Simulation summary

TlTa(PO4)2 [C2/m]
functional: r²SCAN with spin–orbit coupling
spin splitting ΔEVB: 0.00 meV
spin-splitting coefficient αVB: 0.00 eV Å
spin-orbit-induced spin splitting in the conduction band: 0.00 meV
conduction band spin splitting parameter αc: 0.00 eV Å

Ni2Rh2Zn [C2/m]
functional: r²SCAN
bulk modulus B0: 206 GPa

ScPaI6 [C2/m]
functional: r²SCAN+rVV10
total magnetic moment per atom: 0.00 Bohr magnetons per atom

Mg3Rh4Si [I4/mmm]
functional: r²SCAN
absorptive part of the interband relative permittivity at 0.5 eV: 25
absorptive part of the interband relative permittivity at 0.75 eV: 19
absorptive part of the interband relative permittivity at 1 eV: 18
absorptive part of the interband relative permittivity at 1.25 eV: 17
absorptive part of the interband relative permittivity at 1.5 eV: 17
absorptive part of the interband relative permittivity at 2 eV: 16

Y2SnF8 [C2/m]
functional: r²SCAN
average volume per atom: 13.3 Å³ per atom

AcAl2AmO6 [P42/ncm]
functional: r²SCAN
average volume per atom: 11.1 Å³ per atom

Na2UO3(IO3)4 [C2]
functional: r²SCAN
⟨q_Bader⟩(Na): 0.91 e
⟨q_Bader⟩(U): 3.05 e
⟨q_Bader⟩(I): 2.70 e
⟨q_Bader⟩(O): -1.04 e

KUPuCl6 [P-31c]
functional: r²SCAN+U
opposite-spin valence band edge below the VBM: 4.82 eV
energy of the other spin channel's band edge above the conduction band minimum: 0.55 eV

La2AgAuGe2 [P3m1]
functional: r²SCAN
Fermi-level density of states g(EF) in the presence of SOC: 0.13 per eV per atom

CaPtGe2 [Immm]
functional: r²SCAN
bulk modulus B0: 100 GPa

La2Pt6SiB [I4mm]
functional: r²SCAN
ρλ along the worst axis: 25.3 ×10⁻¹⁶ Ω m²

YMg4Zn2 [Cmmm]
functional: r²SCAN
ε′(633 nm): -11
imaginary dielectric function ε2(633 nm): 26

NiAs-type CoSb
functional: r²SCAN
11 component of the elastic stiffness tensor in Voigt notation: 190 GPa
12 component of the elastic stiffness tensor in Voigt notation: 64.6 GPa
13 component of the elastic stiffness tensor in Voigt notation: 72.6 GPa
33 component of the elastic stiffness tensor in Voigt notation: 224 GPa
44 component of the elastic stiffness tensor in Voigt notation: 95.5 GPa

ScRuIr2B [P4/mmm]
functional: r²SCAN
color coordinate L*: 75
CIELAB red-green coordinate a*: -2
b* coordinate in CIELAB colour space: -6
CIELAB chroma C*: 6

NaOH·4H2O [P212121]
functional: r²SCAN+rVV10
energy separation between the two highest valence bands: 0.00 eV

C26H32N4NiO4P2S4 [P-1]
functional: r²SCAN+rVV10
energy above the ground-state hull: 200 meV atom⁻¹
E_coh: 4.72 eV per atom
mass per unit volume: 1.56 g/cc